Simulation summary

Within DFT-PBEsol, a neutral vacancy on the niobium sublattice in AlNb4B (space group P4/mcc, #124) (24-atom supercell) is found to have a density of states within about 0.4 eV of the Fermi level of 0.670 states/eV per atom.
Zirconium on the niobium site in L12 Ru3Nb (space group Pm-3m, #221) (25% Zr-doped) was studied in DFT-HSE06, where its density of states within about 0.4 eV of the Fermi level equals 0.831 states/eV per atom.
Within BEEF-vdW, AgPd14Nb (space group P4/mmm, #123) is found to have a density of states within about 0.4 eV of the Fermi level of 1.088 states/eV per atom.
Within r²SCAN+SOC, IrTiGe (space group P-62c, #190) is found to have a density of states within about 0.4 eV of the Fermi level of 0.370 states/eV per atom.
Within DFT-r2SCAN, a neutral vacancy on the oxygen sublattice (next to 2 Ti) in MoTi2Ba3O9 (space group P-3m1, #164) (30-atom supercell) is found to have a density of states within about 0.4 eV of the Fermi level of 0.365 states/eV per atom.
Mn4WV3 (space group Pmmm, #47) was studied in WC, where its density of states within about 0.4 eV of the Fermi level equals 0.798 states/eV per atom.
Pd3Cu4 (space group R-3) was studied in DFT-HSE06 (remark: doubtful), where its density of states within about 0.4 eV of the Fermi level equals 0.179 states/eV per atom.
Cobalt on the iridium site in Cu4IrHf (space group F-43m, #216) (site fraction 1/4) was studied in SOGGA, where its density of states within about 0.4 eV of the Fermi level equals 0.664 states/eV per atom, its spin polarisation near the Fermi level equals -12.87 %, its net spin moment of the cell equals 0.971 μB and its largest spin moment on one atom equals 0.989 μB.
In2AgNiPd (space group P3m1, #156) was studied in DFT-r2SCAN, where its density of states within about 0.4 eV of the Fermi level equals 0.485 states/eV per atom.
GaAg3Au12 (space group P4/mmm, #123) was studied in DFT-r2SCAN, where its density of states within about 0.4 eV of the Fermi level equals 0.301 states/eV per atom.
RbFrO4 (space group C2/m, #12) was studied in DFT-PBEsol, where its density of states within about 0.4 eV of the Fermi level equals 1.328 states/eV per atom.
Within DFT-HSE06, SrSc2In3 (space group P4/mmm) is found to have a density of states within about 0.4 eV of the Fermi level of 0.514 states/eV per atom.
Ti5P3 (space group P63/mcm, #193) was studied in WC, where its density of states within about 0.4 eV of the Fermi level equals 0.865 states/eV per atom.
Ga2CuMg6 (space group P-62m, #189) was studied in DFT-r2SCAN, where its density of states within about 0.4 eV of the Fermi level equals 0.357 states/eV per atom.
A neutral vacancy on the molybdenum sublattice (next to 4 Mo and 4 Ta) in Mo3Ta2 (space group R-3m, #166) (35-atom supercell) was studied in MS-PBEl, where its density of states within about 0.4 eV of the Fermi level equals 0.615 states/eV per atom.
Sb substituting for Ge in TaGe2 (space group P3212) (1 in 18) was studied in DFT-HSE06, where its density of states within about 0.4 eV of the Fermi level equals 0.260 states/eV per atom.
Within DFT-r2SCAN, gallium on the boron site in Pt2SrB (space group P3212, #153) (site fraction 1/9) is found to have a density of states within about 0.4 eV of the Fermi level of 0.344 states/eV per atom.
Ti3TlC (space group Pm-3m) was studied in MGGAC, where its density of states within about 0.4 eV of the Fermi level equals 0.714 states/eV per atom.
Within DFT-r2SCAN, a neutral C vacancy in Ti3ZnC2 (space group P63/mmc) (48-atom cell) is found to have a density of states within about 0.4 eV of the Fermi level of 0.472 states/eV per atom.
Cobalt on the silver site in AgInSe2 (silver indium diselenide) (space group R-3m, #166) (site fraction 1/7) was studied in DFT-PBEsol, where its density of states within about 0.4 eV of the Fermi level equals 0.291 states/eV per atom.
Within r²SCAN+rVV10, a neutral Sc-on-Al antisite in ScPt3Al2 (space group P63/mmc) (48-atom cell) is found to have a density of states within about 0.4 eV of the Fermi level of 0.263 states/eV per atom.
Within r²SCAN+SOC, AlAg2La8 (space group C2/m, #12) is found to have a density of states within about 0.4 eV of the Fermi level of 1.004 states/eV per atom.
Within DFT-HSE06, Ga2Ir4Ca4SiGe (space group I4mm, #107) is found to have a density of states within about 0.4 eV of the Fermi level of 0.344 states/eV per atom and an energy of mixing from Ca2Ir2GaSi and Ca2Ir2GaGe in the P4mm structure of -0.634 meV/atom.
The neutral phosphorus self-interstitial in HfNiP2 (space group P4/nmm, #129) (32-atom supercell) was studied in OFR2 (remark: doubtful: the average over energy may be far from the value at the Fermi level itself, and can even change the other way), where its density of states within about 0.4 eV of the Fermi level equals 0.403 states/eV per atom.